Ca3GeO5 (I4/mcm, tetragonal); rigid-ion Morse (force field); bulk modulus: 85 GPa
Mg3Y4Ga (P4/mmm, tetragonal), +3% biaxial strain in the (001) plane; r2SCAN; cell volume per atom: 26.9 Å³/atom
Ga4AlAs5 (I-4, tetragonal), +1% biaxial strain in the (001) plane; SCAN; cell volume per atom: 23.1 Å³/atom
Na2SrBe2F8 (R-3m), +3.6% shear strain between [11-20] and [1-100]; HSE06; electron band mass: 0.56 m_e
Co3Ni2 (P4/mmm); MEAM (force field) (remark: without LO-TO splitting); highest phonon wavenumber at q = 0 (without LO–TO splitting): 305 cm-1
SeOH2 (Pca21, orthorhombic), at 4.5 GPa; rev-vdW-DF2; cell volume per atom: 10.2 Å³/atom
Ir2NiCuAl4 (Amm2, orthorhombic); AM05; DOS near E_F (about ±0.2 eV): 0.311 states/eV per atom
InBi4Se7 (P-3m1, trigonal), -2% biaxial strain in the (0001) plane; r²SCAN+D3(BJ) (remark: doubtful: the average over energy may be far from the value at the Fermi level itself, and can even change the other way); DOS near E_F (about ±0.4 eV): 0.225 states/eV per atom
HfTiAu2 (C2/m, monoclinic), +1.2% uniaxial strain along [100]; PBEsol+DMFT; largest persistent d-electron local moment in the paramagnet: 0.912 Bohr magnetons; largest equal-time local magnetic moment of any d shell: 1.825 Bohr magnetons; ratio of the quasiparticle effective mass to the band mass: 1.805
V2Re7 (P-3m1), -2.4% biaxial strain in the (0001) plane; r2SCAN; cell volume per atom: 14.0 Å³/atom
PbNiO3 (Pm-3m); HSE12s; DOS near E_F (about ±0.2 eV): 0.455 states/eV per atom
CoAu2Sn2 (P3m1, trigonal); PET-OMat-S (machine-learned potential) (remark: doubtful: it relaxed to a cell whose proportions differ from the given one's by over 8%); polycrystalline shear modulus in the Voigt-Reuss-Hill approximation: 16.71 GPa; E_Hill: 46.39 GPa; elastic modulus C11: 127.4 GPa; elastic modulus C12: 84.63 GPa; elastic modulus C13: 70.08 GPa; elastic modulus C33: 58.73 GPa
YHCl2 (P63/mmc, hexagonal), -0.5% uniaxial strain along [1-100]; rVV10; harmonic mean of the directional hole effective masses: 1.517 m_e; strain energy: 0.158 meV/atom; uniaxial stress σ (positive in tension): -0.515 GPa
Ge2SnS3 (P-3m1, trigonal); PBEsol; formation energy per atom: -0.32 eV atom⁻¹
IrNi3SiGe (P-6m2, hexagonal); rSCAN; cell volume per atom: 12.2 Å³/atom
InGeP (P3m1, trigonal); PBEsol; cell volume per atom: 24.6 Å³/atom
K2NiPbO4 (P2/m, monoclinic); PBEsol; net magnetic moment μ: 0.25 μ_B/atom
Rb2PdH6 (Fm-3m, cubic), +1% biaxial strain in the (001) plane; QSGW; calculated band-gap energy: 6.56 eV
GeBiTe3 (R-3, rhombohedral); B1WC; calculated E_g^dir: 1.009 eV
FeSi (Pm-3m), +0.5% biaxial strain in the (111) plane; LDA; strain energy: 0.443 meV/atom; mean biaxial stress (tension positive): 2.122 GPa
C3H3BrN2O3 (P21/m), +1% biaxial strain in the (001) plane; HSE06+D3; calculated band-gap energy: 4.34 eV
CsK2MnSe4 (I-42m, tetragonal); PBEsol; formation energy per atom: -0.76 eV atom⁻¹
Rb2SiSb2 (Ibam, orthorhombic); PBEsol; cell volume per atom: 38.1 Å³/atom
Cu4PbSiS4Se2 (Cm); LDA; DOS near E_F (about ±0.4 eV): 0.335 states/eV per atom